Simulation summary

When the reaction of SiH$_{2}$(N(CH$_{3}$)$_{2}$)(NH$_{2}$) with NH$_{3}$ in the gas phase to give SiH(N(CH$_{3}$)$_{2}$)(NH$_{2}$)$_{2}$ and H$_{2}$ is calculated with CCSD(T)//ωB97X-D3(BJ), the H(products) − H(reactants) at 298 K is -61.1 kJ/mol.
We ran r2SCAN on HSE06 geometries on the point defect Tc$_{Ti}$ in rutile (titanium dioxide) (charge -1, spin 1, about D2h symmetry, nucleus: O with 3 Ti at 1.92 to 2.02 Å, 3.5 Å from the atom with the most spin, mean of 4 alike) (remark: in a test radical the isotropic part was over 25% off the all-electron value) and found that its isotropic hyperfine parameter a for ¹⁷O is 0.59 MHz and its ¹⁷O anisotropic HFCC A$_{aniso}$ (A∥ = A$_{iso}$ + 2A_aniso) is -0.12 MHz.
We ran r2SCAN+rVV10//rev-vdW-DF2 on the splitting of surface-bound N$_{2}$H$_{4}$ into 2 surface-bound NH$_{2}$ fragments on the (110) face of molybdenum already carrying 12.5 CO per square nanometer (simulation cell of 1.12 nm² in the surface plane) (remark: not checked against measurements) and found that its ΔE$_{rxn}$ (species adsorbed separately) is -1.79 eV.
We ran DFT (r2SCAN) on single-layer NbOBr$_{2}$ with the NbOI$_{2}$-type structure (at +2% strain along the halogen-bridged axis with the other axis held, uniform polarization reversal at fixed lattice) (remark: not checked against measurements) and found that its switching energy barrier is 24.49 meV per 8-atom cell.
When the point defect Pd$_{Ge}$ in rutile germanium dioxide (charge -1, spin 1/2, about C2h symmetry, nucleus: O with 2 Ge at 1.80 Å and 1 Pd at 2.08 Å, 2.08 Å from the atom with the most spin, mean of 2 alike) is calculated with r2SCAN on HSE06 geometries, the ¹⁷O NQCC is 7.48 MHz and the net unpaired spin inside the atomic Voronoi polyhedron is 0.106 electrons.
When an ordered monolayer of the thiol C12H10S (R-SH → RS* + ½ H2, R = biphenyl-4-yl) on (0001) face of bare cobalt (molecules packed at 3.17 per nm², 1 to a cell) is calculated with r2SCAN+rVV10 on rev-vdW-DF2 geometries (remark: this kind of calculation missed its lab check; such changes were mostly too negative), the work function shift ΔΦ on coating is -1.44 eV.
When a Ga atom (bonded to 4 O; 3.36 Å from the defect) at interstitial H (charge -1; as H on metal; nearest metals Ga at 1.5 Å, In at 2.3 Å, Ga at 3.4 Å, Ga at 3.7 Å and Zn at 3.8 Å) in amorphous In-Ga-Zn oxide (In:Ga:Zn = 3:2:1) is calculated with DFT (r2SCAN) (remark: not checked against measurements; a learned potential made the glass; usually not the lowest form at this charge; includes a lasting rearrangement of the glass; without the cell's charged background, about 0.2 eV higher per unit of positive charge; with the core hole its sign may differ), the Ga 1s BE shift (initial state only) vs. mean Ga BE of the defect-free film is 0.24 eV and the initial-state contribution to the Ga 1s binding energy shift, referenced to the same atom with no defect present is 0.12 eV.
We ran PBEsol on HSE06 geometries on an O vacancy with added N (charge +1; 5.3 Å into the amorphous Al2O3 from the interface; nearest its centre are N at 0.0 Å, O at 1.5 Å and Al at 1.9 Å) in a stack of amorphous Al$_{2}$O$_{3}$/amorphous InGaZn$_{4}$O$_{7}$ heterostructure (remark: atoms' shifts narrowly missed their lab check; one small model of the interface) and found that its O 1s ΔBE due to the defect (initial state, single atom, r = 1.5 Å from the defect centre) is 2.52 eV, its defect-induced chemical shift of the aluminum 2p binding energy (initial state, one atom, lower-valued of 2 environments at 1.9 Å from the defect centre) is 0.18 eV, its initial-state Al 2p core-level shift (CLS) in binding energy due to the defect for a single atom at 1.9 Å from its centre (higher in value of 2 inequivalent sites there) is 0.47 eV, its Al 2p ΔBE due to the defect (initial state, single atom, r = 2.0 Å from the defect centre) is 0.03 eV, its O 1s ΔBE due to the defect (initial state, single atom, r = 2.6 Å from the defect centre) is 0.18 eV and its Al 2p ΔBE due to the defect (initial state, single atom, r = 2.7 Å from the defect centre) is 0.27 eV.
When the point defect Hf$_{La}$ in hexagonal lanthanum oxide (spin magnetic moments of 1 and 0 μB in charge states 0 and -1, respectively, metastable in charge state 0) is calculated with hybrid DFT (HSE06) (remark: one charge is never the lowest (negative U); such energies were too low in their lab check), the E$_{abs}$ for electron photoemission to the conduction band from q = -1 (vertical) is 1.26 eV.
When a surface Ta atom (bonded to 5 N, and to O of the adsorbate; level with the adsorbate-free surface's top heavy atom) beside intact adsorbed NO on clean, distorted cubic TaN(100) surface (areal coverage of 0.65 per square nanometer) is calculated with RPBE ΔSCF on r2SCAN+rVV10 geometries (remark: its lab check passed, but had no case like this; the thin slab distorts; the surface is metastable, as it has a lower form; the slab is probably too thin, so it may be 0.4 eV off; its calibration, in a metal, may not carry over; a bond of the surface opens), the BE(Ta 4f7/2) relative to the Fermi edge with single-line experimental calibration is 24.20 eV.
We ran hybrid DFT (HSE06) on Zn on Si's site next to interstitial F in diamond cubic Si (Fd-3m) (in its lowest form at each charge) (remark: the spin is unsure; a charge isn't stable at this strain) and found that its strain-induced shift in formation energy for the lowest-energy defect orientation, uniaxial stress along [110], -1% strain, q = +1, E$_{F}$ = E$_{VBM}$ is 87 meV.
We ran DD-PBE0 on HSE06 geometries on Ni on Zr's site in monoclinic ZrO2 (P21/c) (charge 0, spin 1, about C1 symmetry, nucleus: Zr with 7 O at 2.05 to 2.28 Å, 3.87 Å from the atom with the most spin) (remark: not checked against measurements; a lower, rearranged state exists) and found that its ⁹¹Zr quadrupole coupling constant C$_{Q}$ is -34.8 MHz.
When the (Li$_{i}$–B$_{Si}$) defect complex in α-quartz silica (lowest-energy structure taken separately for each charge) is calculated with DD-r2SCAN (remark: not checked against measurements), the donor level (+/0) above E$_{v}$ is 2.54 eV, the ∂(ε(+1/0) − E$_{VBM}$)/∂P is -60 meV/GPa and the pressure coefficient of the energy separation from the (+1/0) level up to the CBM is 189 meV/GPa.
When the product complex of the gas-phase protolysis Cu(P(CH3)3)Cp + HCl → Cu(P(CH3)3)Cl + CpH (S = 0) is calculated with PW6B95-D3(BJ)//ωB97X-D3(BJ) (remark: not checked against measurements), the enthalpy minus the summed enthalpies of the isolated reactants, all at 298 K is -81.1 kJ/mol.
We ran hybrid DFT (HSE06) on a germanium vacancy close to the Ge(001)/GeO$_{2}$ interface (in Ge, d = 5.1 Å from interface 1, site CN = 4 (Ge), E$_{F}$ − E$_{V}$(Ge) = 0, referenced to Ge) (remark: one site in one model; not converged with the cell's size; not checked against measurements) and found that its defect formation energy E$_{f}$ for q = +1 is 3.20 eV, its defect formation energy E$_{f}$ for q = 0 is 2.81 eV, its defect formation energy E$_{f}$ for q = -1 is 2.96 eV, its defect formation energy E$_{f}$ for q = -2 is 3.19 eV and its defect formation energy E$_{f}$ for q = -3 is 3.98 eV.
We ran DFT (r2SCAN) on the (Vac$_{O}$–Al$_{Hf}$) defect complex in monoclinic hafnium oxide (at the O site with 3 Hf neighbors (average distance 2.08 Å), spin moment 1 μB in the +2 charge state and 0 μB in the +1 charge state, with the +1 charge state in a metastable structure) (remark: one charge would lose its carrier to a band; such values missed their lab check) and found that its effective phonon frequency ħΩ for charge state +2 in the +2/+1 configuration coordinate diagram is 19 meV, its Franck–Condon relaxation energy in charge state +1 after a vertical transition from charge state +2 is 1.42 eV, its Huang-Rhys parameter for charge state +1, from the relaxed geometry of charge state +2 is 42, its effective phonon frequency ħΩ for charge state +1 in the +2/+1 configuration coordinate diagram is 30 meV and its emission FWHM at 0 K for electron capture in charge state +2 is 0.51 eV.
We ran r2SCAN+rVV10//rev-vdW-DF2 on CH3 adsorbed on Co/Si-terminated CoSi(100) precovered with 3.2 Me-amd per nm² (1.56 nm² cell, Me-amd: N,N'-dimethylacetamidinate) (remark: the same calculation in rev-vdW-DF2 missed its lab check on clean surfaces; the layer has a lower arrangement that the search missed; the slab's lower magnetic state isn't used) and found that its surface binding energy of the adsorbate, E$_{b}$ (negative if bound) is -2.07 eV.
We ran RPBE on an ordered alloy with niobium at a site fraction x = 1/16 on the tungsten sublattice of W (tungsten) (Im$\bar{3}$m, no. 229) (uncharged W$_{15}$Nb ordered cell, symmetry Pm-3m, pulled along [100] under uniaxial stress) (remark: not checked against measurements; earlier instabilities weren't tested; too small to tell from the k-mesh's error) and found that its change in ideal tensile strength relative to the pure host is 1.3 %.
When an O atom (bonded to 3 Zn; 1.62 Å from the defect) at interstitial H (charge -1; as a hydroxyl; nearest metals Zn at 2.5 Å, Zn at 2.5 Å, Zn at 2.5 Å, Zn at 2.6 Å and Zn at 3.1 Å) in a-InZnO (In:Zn = 1:5) is calculated with LAK on r2SCAN geometries (remark: such values missed their lab check; a learned potential made the glass; it may ionize in a larger cell; metals trap two of the electrons, and in HSE06 such forms are almost never as stable as charge +1; the sign means little, as η is near 1), the C_Q(¹⁷O) is -3.00 MHz.
We ran RPBE on rescaled r2SCAN geometries on a freestanding NW (wire axis ∥ [111], D = 0.45 nm) of cubic AlOs (Pm$\bar{3}$m, no. 221) (longitudinal transport at 300 K, one 6-atom Al$_{3}$Os$_{3}$ unit per period) (remark: not checked against measurements) and found that its G$_{ball}$ is 4.00 G₀, its ballistic Landauer conductance per cross-sectional area G/A is 1.94 ×10¹⁵ S/m², its (G$_{bal}$/A)/(G$_{bal}$/A)_bulk is 1.44 and its σ/σ$_{bulk}$ in the constant relaxation time approximation with τ = τ$_{bulk}$ is 1.33.
When an O atom (bonded to 2 In and 2 Zn; 2.60 Å from the defect) at interstitial H (charge -1; as H on metal; nearest metals Zn at 1.7 Å, In at 2.0 Å, Zn at 2.5 Å, Zn at 3.2 Å and In at 3.3 Å) in a-InZnO (In:Zn = 5:1) is calculated with DFT (r2SCAN) (remark: such values missed their lab check; a learned potential made the glass; usually not the lowest form at this charge), the C_Q(¹⁷O) is -1.41 MHz and the asymmetry η$_{Q}$ of the quadrupole coupling tensor is 0.53.
We ran HISS + one-dimensional multiphonon theory with HSE06 coupling on the (Mg$_{Ga}$–Li$_{Ga}$) defect complex in wurtzite gallium nitride (net spin moment: 2 μB for charge -1, 1 μB for charge -2) (remark: the pair isn't bound at some charges; from an extrapolated curve; near or past the s-wave limit, so it only shows fast capture; such values missed their lab check badly, and real capture can be far faster) and found that its direct multiphonon hole capture cross-section at 300 K, charge state -2 is 6.3e-14 cm².
We ran HSE06 on r2SCAN geometries on a Zn atom (bonded to 4 O; 3.56 Å from the defect) at an O vacancy with one H 2.0 Å away (charge -1; as H on metal; the missing O was bonded to 1 In and 2 Ga; the metals nearest to the vacant site are In at 1.5 Å, Ga at 2.0 Å, Ga at 2.6 Å, Zn at 3.3 Å and Ga at 3.4 Å) in amorphous oxide with a metal composition of In:Ga:Zn = 2:3:1 (remark: such values missed their lab check; a learned potential made the glass; it may ionize in a larger cell; metals trap two of the electrons, and in HSE06 such forms are almost never as stable as charge +1) and found that its ⁶⁷Zn quadrupolar coupling constant C_Q is -25.1 MHz.
When a C atom (in C2H5S; bonded to 3 H and C) of reacted EtSH (split into C2H5S (on Y) and H (on O)) on bixbyite-phase Y$_{2}$O$_{3}$(111) after hydroxylation, with 3.1 OH/nm² in bridging positions (areal coverage of 0.52 per square nanometer) is calculated with r2SCAN ΔSCF on r2SCAN+rVV10 geometries (remark: not checked against measurements; other products may be lower), the ΔE$_{B}$(C 1s) relative to C bonded to 3 H and C in C2H5SH(g) is -1.78 eV, the initial-state part of the C 1s shift (relative to C bonded to 3 H and C in gaseous EtSH) is -0.59 eV and the final-state (screening) part of the C 1s shift (relative to C bonded to 3 H and C in gaseous EtSH) is -1.19 eV.
We ran hybrid DFT (HSE06) on N on O's site next to Zn on In's site in bixbyite In2O3 (Ia-3) (charge +1, spin 1/2, on the In site with 6 O at a mean 2.19 Å, about C1 symmetry, nucleus: O with 1 N at 1.37 Å, 1 Zn at 2.15 Å and 1 In at 2.49 Å, 1.37 Å from the atom with the most spin) and found that its integrated p spin density inside the atomic PAW sphere is 0.201 electrons.
When a Zn atom (bonded to 3 O; to 4 O without the defect; 2.73 Å from the defect) at an O vacancy holding one H (charge -1; as H on metal; the missing O was bonded to 1 Ga and 3 Zn; nearest metals Ga at 1.6 Å, Zn at 1.8 Å, Zn at 2.1 Å, Zn at 2.7 Å and Ga at 3.2 Å) in a-GaZnO (Ga:Zn = 1:5) is calculated with DFT (r2SCAN) (remark: not checked against measurements; a learned potential made the glass; metals trap two of the electrons, and in HSE06 such forms are almost never as stable as charge +1; without the cell's charged background, about 0.2 eV higher per unit of positive charge; with the core hole its sign may differ), the Zn 1s BE shift (initial state only) vs. mean Zn BE of the defect-free film is 0.67 eV and the initial-state contribution to the Zn 1s binding energy shift, referenced to the same atom with no defect present is 0.37 eV.
We ran DFT (PBEsol) on TiO$_{2}$ (anatase, 16 f.u.) with Ti partially replaced by 1 Gd and 1 Ta (energetically preferred among sampled configurations, mechanically free, P1 structure, axes a ≤ b of the anatase parent cell) (remark: not checked against measurements) and found that its unit cell parameter a is 3.802 angstrom, its lattice parameter b is 3.804 angstrom, its lattice parameter c is 9.769 angstrom, its formula-unit volume is 35.32 Å3 and its max(abs(α − 90°), abs(β − 90°), abs(γ − 90°)) is 0.5 degrees.
When the sublimation 1/3 Al3(C6H18PSi2)3H6(s) → AlC6H20PSi2(g) (C6H18PSi2 has SMILES C[Si](C)(C)[P-][Si](C)(C)C) (molecular crystal, space group P63) is calculated with r2SCAN+rVV10//rev-vdW-DF2 (remark: the same calculation in rev-vdW-DF2 missed its lab check on differences between like compounds), the electronic sublimation energy (no vibrational corrections) is 187.1 kJ/mol and the enthalpy of sublimation at 298 K is 180.9 kJ/mol.
We ran G0W0@ωB97X-D3(BJ)//ωB97X-D3(BJ) on gaseous Zn(NEt2) (name: (diethylamido)zinc) (remark: not checked against measurements) and found that its ionization energy of occupied level 19, counted from the highest, degenerate levels grouped is 22.8 eV, its ionization energy of occupied level 20, counted from the highest, degenerate levels grouped is 24.3 eV and its ionization energy of occupied level 21, counted from the highest, degenerate levels grouped is 27.0 eV.
We ran r2SCAN+rVV10 on anion-doped polar o-Hf$_{0.5}$Zr$_{0.5}$O$_{2}$ with 3.12% of the anion sites occupied by N and 1.56% of the O sites vacant as charge compensation ((111)-oriented film, ε = 0% (biaxial), one Hf$_{16}$Zr$_{16}$O$_{61}$N$_{2}$ special quasirandom structure, monodomain, x1 along the long cell axis, x3 along P referenced to fluorite) and found that its clamped-ion contribution to the piezoelectric constant e33 is 0.61 C/m², its e33^int is -1.78 C/m² and its elastic stiffness coefficient C33, clamped-ion contribution is 439 GPa.
When AlN (hexagonal, P63mc) with 2.78% As occupancy on the N site (1.3×10²¹ cm⁻³) (without spin-orbit coupling, periodic arrangement of neutral dopant atoms, undoped bulk r2SCAN cell dimensions) is calculated with HSE06 on r2SCAN geometries (remark: not checked against measurements), the CBM shift upon doping, with host-core alignment is -0.025 eV, the conduction-band-edge spectral weight after doping is 90 % and the As character of the CBM is 0.8 %.
When an ordered monolayer of the sulfonic acid C12H26O3S (R-SO3H → RSO3* + H*, R = dodecyl, H* on a surface anion) on uncoated AlN(10$\bar{1}$0) substrate (molecules packed at 3.24 per nm², 1 to a cell) is calculated with rev-vdW-DF2 (remark: not checked against measurements), the ΔE$_{rxn}$ per molecule (vs uncoated surface + gas, negative if favourable) is -5.84 eV and the grafting energy per unit area from the vapour onto the ungrafted surface (negative = favourable) is -18.9 eV/nm².